| crystal | space group | system | method | remark | result |
|---|---|---|---|---|---|
| F-terminated m-HfO2(-111) (18.3 F nm⁻²) | - | ligand transfer F* + SiCl3(CH3) → Cl* + SiFCl2(CH3), which hands Cl to a top Hf atom (originally bonded to 5 F and 3 O), 1.31 nm² cell | RPBE//r2SCAN+rVV10 | r2SCAN+rVV10 missed its lab check on barriers; the product has a lower form; the starting site has a lower form; the surface is metastable, as it has a lower form | overall barrier height with desorption, max(E_j − E_i) for state j after state i 1.89 eV |
| a-TiO2 with a surface OH coverage of 4.1 per nm² | - | reaction O-[C3H9Si]* + Ru(EtCp)2 → O-Ru(EtCp)* + [C3H9Si]EtCp (Ru(EtCp)2 = bis(ethylcyclopentadienyl)ruthenium) at a full inhibitor layer of (dimethylamino)trimethylsilane (bound by SiMe3(NMe2) + H* → SiC3H9* + C2H7N; 3.4 per nm²), less one molecule per cell,, 1.46 nm² cell, gas at 10 Pa | transition-state theory on optB88-vdW//r2SCAN+rVV10 | not checked against measurements; one patch of a glass that a learned potential made; with estimated vibrations | log10 of the rate constant from the adsorbed state in s⁻¹ at 250 °C -27.1 |
| H interstitial near the HfO2–Si(001) interface | - | 0.6 Å into the Si from interface 1, the upper (001) face of Si against HfO2, bonded to 1 O at charge +1, bonded to 1 Hf + 1 Si at charge -1 | HSE | one site in one model; a metastable level; this method missed its lab check | thermodynamic charge-state transition energy (0/-1) from the top of the silicon valence band 0.50 eV; thermodynamic transition level (0/-1), energy below the conduction band minimum of Si 0.63 eV; (0/-1) charge transition level above the a-HfO2 VBM 2.67 eV; E_c − E(0/-1), amorphous HfO2 2.88 eV |
| a-InGaZnO4 | - | Ga atom (bonded to 4 O; 3.80 Å from the defect) at interstitial H (charge -1; as H on metal; nearest metals Ga at 1.8 Å, In at 2.0 Å, Zn at 2.3 Å, Ga at 2.9 Å and In at 3.2 Å) | r²SCAN | not checked against measurements; a learned potential made the glass; usually not the lowest form at this charge; includes a lasting rearrangement of the glass; without the cell's charged background, about 0.2 eV higher per unit of positive charge; with the core hole its sign may differ | initial-state Ga 1s core-level shift (CLS) from the mean Ga binding energy in the defect-free film -0.01 eV; initial-state ΔBE(Ga 1s) vs. the same atom without the defect 0.10 eV |
| α-Al2O3 | R-3c | Ga on Al's site, charge -2, Ga relaxed off the site | HSE | - | length of each of the 3 shortest Ga–O contacts, counting neighbors of Ga and of its unrelaxed position 2.09 Å; Ga–O stretching force constant for the 3 nearest O atoms among the neighbors of Ga and of its initial site 4.1 eV/Å²; Ga–O distance (4th to 6th nearest O among the neighbors of Ga and of its initial site) 2.50 Å; stretching constant k(Ga–O) for the 4th–6th nearest O among atoms neighboring Ga or its starting site 0.7 eV/Å² |
| thermal ALD of Mo on Mo(110) from MoH2Cp2, then CH3CH2I, then H2 | - | doses: 10 Pa for 2 s then 100 Pa for 10 s then 100 Pa for 10 s, with 5 s purges | a mean-field microkinetic model on RPBE//rev-vdW-DF2 (worse than guessing on published processes) | this model missed its lab check; the model has no sink for the precursor's carbon, so any that stays limits growth; no growth of Mo, with solid C favoured; that may be false, as this functional puts deposition too far uphill | net Mo growth per cycle at 100 °C 0.00 atoms/nm²; net Mo growth per cycle at 200 °C 0.00 atoms/nm² |
| the gas-phase reaction ZnCl(NH2) → ZnCl + NH2 | - | - | ωB97M-V//PBE0-D3(BJ) | not checked against measurements | DH_298 (bond dissociation enthalpy) 344.9 kJ mol⁻¹; Δ_rG (298 K, 1 bar) 302 kJ mol⁻¹; Δ_rG (500 K, 1 bar) 272 kJ mol⁻¹; Δ_rG (700 K, 1 bar) 243 kJ mol⁻¹ |
| the reaction CH2NH2* → CH2* + NH2* on Al-terminated θ-CuAl2(001) | - | - | harmonic transition-state theory on rev-vdW-DF2 | this method missed its lab check on barriers | log10(k_1/s⁻¹), forward step, T = 200 °C 1.5; log10(k_1/s⁻¹), forward step, T = 300 °C 3.7; log10(k_1/s⁻¹), forward step, T = 400 °C 5.2; log₁₀(k_−1/s⁻¹), reverse step, per site with θ = 1 for each reacting adsorbate, T = 300 °C -8.5 |
| β-phase Si3N4(0001) with 6.0 NH2 and 6.0 NH per square nanometre and HBr adsorbed on it | - | coverage 0.67 per nm², reacted: split into Br (unbound) and H (on N), 1 Br-H bond opened | RPBE-D3//r2SCAN+rVV10 | not checked against measurements; other products may be lower | reaction energy for chemisorption from the gas, with reaction at the surface (negative = exothermic) -1.16 eV |
| Al (single atom) / free-standing pristine 1L 1H-WS2 | - | - | HSE06+rVV10 on r2SCAN+rVV10 geometries | not checked against measurements | trans-sheet penetration energy barrier measured from the as-landed position 4.04 eV |
| wurtzite AlN(0001) capacitor with short-circuited Al(111) electrodes | - | 8 cation planes thick, fcc Al strained to fit the film, abrupt single-domain model, polarized from bottom to top, with one N moved from the film's outermost layer into the electrode at the top interface, one per 58 Å², neutral cell, planes counted from the interface that the polarization points away from | r2SCAN+rVV10 | not checked against measurements; an electrode reconstructed | ΔE_band relative to E_F at cation plane no. 1 (defective − defect-free) -0.03 eV; ΔE_band relative to E_F at cation plane no. 2 (defective − defect-free) -0.06 eV; ΔE_band relative to E_F at cation plane no. 3 (defective − defect-free) -0.08 eV; ΔE_band relative to E_F at cation plane no. 4 (defective − defect-free) -0.10 eV; ΔE_band relative to E_F at cation plane no. 5 (defective − defect-free) -0.14 eV; ΔE_band relative to E_F at cation plane no. 6 (defective − defect-free) -0.17 eV |
| Ru(0001) with 1.0 Cl per nm² on its terrace | - | etch step *RuOCl2 + *Cl → RuOCl3(g) (the Ru is an adatom, and takes Cl from the terrace), 1.01 nm² cell | rev-vdW-DF2//r2SCAN+rVV10 | not checked against measurements | reaction energy with the product kept adsorbed in its lowest-energy geometry found 0.21 eV |
| a-SiO2 with a surface OH coverage of 4.1 per nm² | - | reaction O-H* + Mo(NtBu)2(NMe2)2 → O-Mo(NtBu)2(NMe2)* + HNMe2 (Mo(NtBu)2(NMe2)2 = bis(tert-butylimido)bis(dimethylamido)molybdenum) at a full inhibitor layer of (dimethylamino)trimethylsilane (bound by SiMe3(NMe2) + H* → SiC3H9* + C2H7N; 2.8 per nm²), 1.45 nm² cell, gas at 10 Pa | transition-state theory on optB88-vdW//r2SCAN+rVV10 | not checked against measurements; one patch of a glass that a learned potential made; the slab has a lower form; with estimated vibrations | common logarithm of the net per-site reaction rate in s⁻¹ at 150 °C, competition from other reactions ignored -22.6; common logarithm of the net per-site reaction rate in s⁻¹ at 250 °C, competition from other reactions ignored -19.8; common logarithm of the net per-site reaction rate in s⁻¹ at 350 °C, competition from other reactions ignored -17.9 |
| gaseous Ge(SiCl3)Cl3 | - | name: trichloro(trichlorosilyl)germane | ωB97X-D3(BJ) | - | Hirshfeld partial charge on germanium 0.31 e; Hirshfeld charge on the trichlorosilyl ligand 0.06 e; Hirshfeld charge per terminal Cl on the central Ge atom -0.12 e |
| bixbyite In2O3 | Ia-3 | Mn on In's site, charge 0, spin 2, on the In site with 6 O at a mean 2.19 Å, about C2 symmetry, nucleus: In with 6 O at 2.13 to 2.28 Å, 3.77 Å from the atom with the most spin, mean of 2 alike | HSE | the isotropic part lacks core polarization | isotropic part of the ¹¹⁵In hyperfine interaction 10.0 MHz; ¹¹⁵In anisotropic HF coupling A_aniso (A∥ = A_iso + 2A_aniso) 0.60 MHz |
| orthorhombic TiSi2 (titanium disilicide) | Fddd, no. 70 | freestanding 1.07-nm-thick (001)-oriented thin film, with a the shortest axis and c the longest, 5 atomic layers, with 5.1 F atoms/nm² adsorbed in an ordered layer on the top face, 300 K, current along [100] | RPBE on rescaled r2SCAN geometries | not checked against measurements | ballistic conductance per unit width G/W 5.39 G₀/nm; ballistic conductance normalised to cross-sectional area 0.388 ×10¹⁵ S/m²; ballistic conductance per area normalized to the bulk value 0.587; conductivity ratio σ/σ_bulk assuming equal, constant relaxation times 0.390 |